{"compound": "wurtzite gallium nitride", "space_group": "P6₃mc, No. 186", "system": "manganese substituting for gallium next to magnesium substituting for gallium, charge -1, spin 2, about Cs symmetry, nucleus: Ga with 4 N at 1.92 to 1.95 Å, 3.21 Å from the atom with the most spin, mean of 2 alike", "method": "DD-PBE0 on HSE06 geometries", "⁶⁹Ga quadrupole coupling constant [MHz]": -4.18, "local spin population from Voronoi analysis [electrons]": 0.012}